Simulation summary

Task: estimate the MACE-MPA-0 (machine-learned potential) result for Cd5ZnS2Se4(10-10) surface [P31m] (6.3 Å slab).
Answer: surface energy per unit area 0.30 J/m²

Task: estimate the hybrid DFT (HSE06) result for Na on the Zr site in ZrSi2 [C2/c] (substituted fraction x = 1/10).
Answer: density of states N(E) averaged over approximately EF ± 0.4 eV 0.173 states/eV per atom

Q: What does PET-MAD-S 1.6+D3(BJ) (machine-learned potential) give for a sheet of MgAu2F8 [C2/m] (1 layer)?
A: The cleavage energy is 0.42 J/m².

Task: estimate the hybrid DFT (HSE06) result for Ga on the B site (site 2 of 2) in Al2B3N5 [I-4m2] (16.7% Ga-doped).
Answer: computed widest band gap in the vicinity of the Fermi level 3.997 eV and computed E_gap (HOMO-LUMO) 3.997 eV

Task: estimate the DD-r2SCANH result for Ti on the Sc site in ScAlO3 perovskite (substituted fraction x = 1/8).
Answer: computed E_gap (HOMO-LUMO) 4.300 eV, net spin magnetic moment per cell 1 μB and max. atomic spin moment ms 0.820 μB

Task: estimate the GW (G₀W₀@r2SCAN) result for vanadium on the Si site in Cu2SiS3 [Cmc2_1] (substituted fraction x = 1/6).
Answer: computed E_gap (HOMO-LUMO) 0.878 eV

Task: estimate the DFT (LDA) result for a neutral C-site vacancy (next to 1 Ge and 3 Si) in Ge6Si5C3 [Cm] (calculated in a cell of 28 atoms).
Answer: density of states N(E) averaged over approximately EF ± 0.4 eV 0.152 states/eV per atom

Task: estimate the N12 result for the (110) surface of ScCoCuIn [F-43m] (8.8 Å film) (remark: doubtful: it includes the strain energy of another functional's geometry).
Answer: surface energy per unit area 1.45 J/m²

Q: What does DFT (LDA) give for LaTlInBiSe4 [P2/m] (remark: doubtful: it includes the strain energy of another functional's geometry)?
A: The enthalpy of formation is -0.80 eV atom⁻¹.

Task: estimate the DFT-PBEsol result for a neutral Hf-site vacancy (site 1 of 2) in Hf3ZrNb2N6 [P-6m2] (48-atom host supercell, chemical potentials taken from the elemental phases).
Answer: formation energy E_f 2.77 eV

Task: estimate the rVV10 result for a neutral S-site vacancy in ordered HfS0.5Te1.5 [C2/m] (calculated in a cell of 36 atoms).
Answer: density of states N(E) averaged over approximately EF ± 0.4 eV 0.334 states/eV per atom

Task: estimate the DFT (r2SCAN) result for a neutral In-site vacancy (site 4 of 5) in In5Ga3As3Sb5 [Cm] (calculated in a cell of 32 atoms).
Answer: computed E_gap (HOMO-LUMO) 0.000 eV

Q: What does hybrid DFT (HSE06) give for a neutral Ti-site vacancy (site 2 of 3) in Rb2Ti6O13 [C2/m] (42-atom host supercell, chemical potentials taken from the elemental phases) (remark: doubtful: it includes the strain energy of another functional's geometry)?
A: The formation energy E_f is 15.96 eV.

Task: estimate the hybrid DFT (HSE06) result for Hf3Ti4N7 [R3m].
Answer: density of states N(E) averaged over approximately EF ± 0.4 eV 0.312 states/eV per atom

Q: What does DFT (r2SCAN) give for the (001) surface of Ba2IrO4 [I4/mmm] (13.2 Å film)?
A: The density of states N(E) averaged over approximately EF ± 0.2 eV is 0.521 states/eV per atom.

Task: estimate the HSE03 result for TaWN2 [P3m1].
Answer: computed band gap Eg 0.00 eV

Q: What does PET-MAD-S 1.6 (machine-learned potential) give for BZrN2Cl(100) surface [I-4m2] (5.9 Å slab)?
A: The surface energy per unit area is 0.75 J/m².

Q: What does mBEEF give for the (101) surface of Ca4ZrPd5 [P4/mmm] (10.1 Å film)?
A: The density of states N(E) averaged over approximately EF ± 0.2 eV is 0.615 states/eV per atom.

Q: What does TASK give for Ag2ZnI4 [Pmn2_1]?
A: The computed widest band gap in the vicinity of the Fermi level is 3.674 eV and the computed E_gap (HOMO-LUMO) is 3.674 eV.

Task: estimate the DFT-PBEsol result for a neutral Co-site vacancy in CoAl3 [P6_3/mmc] (32-atom host supercell, Al-rich regime).
Answer: formation energy E_f 1.37 eV

Task: estimate the optB88-vdW result for neutral In on the Se site (next to 3 Bi and 3 In) in In2Bi2Se5 [P-3m1] (36-atom host supercell, chemical potentials taken from the elemental phases) (remark: doubtful: it includes the strain energy of another functional's geometry).
Answer: formation energy E_f 1.64 eV

Task: estimate the rVV10 result for Br on the Se site in 1T-VSe2 (substituted fraction x = 1/18).
Answer: lattice parameter along the a axis 3.410 Å, cell parameter along the c axis 6.212 Å, average distance from the impurity site to the 3 nearest atoms 2.702 Å and ΔV/V (per-atom volumes) 0.195 %

Q: What does PET-OMat-S (machine-learned potential) give for Cu on the Zn site (8-fold site) in Sr2Ag4Zn3In [C222] (substituted fraction x = 1/9)?
A: The substitutional energy is 0.42 eV.

Task: estimate the r2SCAN+rVV10 result for a neutral Zn-site vacancy (site 5 of 5) in Y2NiZn7 [P-4m2] (calculated in a cell of 30 atoms).
Answer: density of states N(E) averaged over approximately EF ± 0.4 eV 0.555 states/eV per atom

Task: estimate the DFT (r2SCAN) result for Hf2Zn [I4/mmm].
Answer: lattice parameter along the a axis 3.231 Å and cell parameter along the c axis 11.22 Å
Measurements on Hf2Zn (I4/mmm) find a = 3.25, c = 11.21 Å (MoSi2 type).

Q: What does PET-OMAD-S+D3(BJ) (machine-learned potential) give for a neutral Se interstitial in In5Ga3Se7S [P1] (32-atom host supercell, chemical potentials taken from the elemental phases)?
A: The formation energy E_f is 1.65 eV.

Q: What does hybrid DFT (HSE06) give for As on the Sb site in Na2AuSb [Cmcm] (substituted fraction x = 1/8)?
A: The computed widest band gap in the vicinity of the Fermi level is 0.665 eV and the computed E_gap (HOMO-LUMO) is 0.665 eV.

Task: estimate the DFT (r2SCAN) result for a neutral Pb-site vacancy in Pb2FeNbO6 [Amm2] (30-atom host supercell, chemical potentials taken from the elemental phases) (remark: not the ground state; doubtful: it includes the strain energy of another functional's geometry).
Answer: formation energy E_f 2.79 eV

Task: estimate the DFT (r2SCAN) result for Ti2Pt3Pd3 [P63/mmc].
Answer: lattice parameter along the a axis 5.524 Å and cell parameter along the c axis 9.018 Å

Q: What does PBEsol+D3(BJ) give for CaZnCl4 [I4_1/a]?
A: The highest Γ-point phonon frequency of the simulation cell is 312.2 cm⁻¹.

Task: estimate the DFT (LDA) result for Sc2S3(001) surface [Fddd] (16.4 Å slab).
Answer: ionization energy 5.66 eV

Task: estimate the r2SCAN+D3(BJ) result for AgAuCuSn [P3m1].
Answer: density of states N(E) averaged over approximately EF ± 0.2 eV 0.366 states/eV per atom and average band velocity magnitude at EF 9.638 10⁵ m/s